Calculated properties

We ran PBEsol on tetragonal Cu₆TaVSe₈ (P-4m2, tetragonal) ((001) in-plane biaxial strain of -2%) and found that its m_e* is 1.23 m_0.
We ran PET-MAD-S 1.6 (machine-learned potential) on hexagonal TaNbC₂ (P-6, hexagonal) and found that its ΔE_f is -0.30 eV per atom.
When cubic MgNiCo₄O₈ (F-43m, cubic) is calculated with PET-OMat-S (machine-learned potential), the G_VRH is 58.46 GPa, the E_VRH is 159.2 GPa, the elastic tensor component C11 is 241.9 GPa, the elastic tensor component C12 is 167.6 GPa, the elastic tensor component C44 is 79.18 GPa and the VRH Poisson's ratio is 0.362.
When hexagonal HfSiC₂ (P6₃mc, hexagonal) ((0001) in-plane biaxial strain of +1%) is calculated with PBE (remark: doubtful), the static dielectric constant κ is 16.2.
When monoclinic W₃MnCo₄P₄ (Pm, monoclinic) is calculated with MACE-MPA-0 (machine-learned potential), the B_0 is 213 GPa.
We ran r2SCAN on hexagonal SiSn (P6₃mc, hexagonal) and found that its elastic tensor component C33 is 145.2 GPa, its elastic tensor component C44 is 34.05 GPa, its VRH Poisson's ratio is 0.227, its theoretical Vickers hardness (H_v, empirical model) is 6.404 GPa, its longitudinal sound speed in the polycrystalline material is 5.175 km s⁻¹ and its S-wave velocity of the polycrystalline material is 3.074 km s⁻¹.
When trigonal Al₃AsSb₂ (P3m1, trigonal) ((11-20) in-plane biaxial strain of -3%) is calculated with LDA (remark: without LO-TO splitting), the ω_max(Γ) is 380 1/cm.
We ran PBE+D3(BJ) on rhombohedral GaAlAsSb (R3m, rhombohedral) (remark: without LO-TO splitting) and found that its ω_max(Γ) is 326 1/cm.
We ran PBEsol on monoclinic PbGe₅ (C2/m, monoclinic) (uniaxial strain ∥ [100]: +3%) and found that its volume per atom is 26.0 Å3/atom.
We ran PBEsol on rhombohedral In₃Ga₂Sb₅ (R3m, rhombohedral) ((0001) in-plane biaxial strain of -1%) and found that its N(E) within ~0.2 eV of E_F is 0.032 states/eV per atom, its strain energy is 1.963 meV/atom and its mean in-plane stress (negative in compression) is -0.966 GPa.
We ran WC on WRe3O12 (Pm) (on the lattice of WMo3O12) and found that its theoretical energy band gap is 0.00 eV.
When tetragonal Ba₂PbSn₃O₉ (P4/mmm, tetragonal) (under 2.5 GPa pressure) is calculated with r2SCAN, the volume per atom is 13.8 Å3/atom.